Calculated properties

| Formula | Symmetry | Theory | Incompressibility [GPa] |
|---|---|---|---|
| tetragonal Ca₈LiPd₃ | P422 | DFT (PBEsol) | 34 |
| tetragonal Rb₂In₂PbSn | P4mm | hybrid DFT (HSE06) | 17 |
| SnGeSi2O8 | P2/m | DFT (r2SCAN) | 272 |
| Ba2ZnAsSb | P21/m | DFT (PBEsol) | 30 |
| orthorhombic Ta₄PdPt₅ | Amm2 | MACE-MPA-0 (machine-learned potential) | 233 |
| monoclinic Mg₂Pt | C2/c | hybrid DFT (HSE06) | 91 |
| tetragonal LaRu₂GeP | I4mm | PET-OMat-S (machine-learned potential) | 118 |
| cubic HfV₃C₄ | Pm-3m | PET-MAD-S 1.6 (machine-learned potential) | 242 |